Calculated properties

* gas-phase transition state for the protolysis VOCl3 + HN(CH3)2 → VO(N(CH3)2)Cl2 + HCl, singlet path: ωB97X-D3(BJ) d(V–Cl) of the breaking bond 2.98 Å, MBO of the breaking V–Cl bond 0.33, d(H–N) of the breaking bond 1.35 Å, MBO of the breaking H–N bond 0.30, length of the forming V–N bond 1.90 Å, Mayer bond order (MBO) of the V–N bond being formed 0.89
* the reactant complex of the gas-phase ligand exchange VOCl3 + Al(N(CH3)2)3 → VO(N(CH3)2)Cl2 + Al(N(CH3)2)2Cl, singlet: ωB97X-D3(BJ) V–Cl distance (bond broken in the reaction) 2.15 Å, Mayer bond order of the V–Cl bond broken in the reaction 1.16, Al–N distance (bond broken in the reaction) 1.94 Å, Mayer bond order of the Al–N bond broken in the reaction 0.63, V–N distance (bond formed in the reaction) 2.19 Å, bond order (Mayer) of the V–N bond formed on going from reactants to products 0.60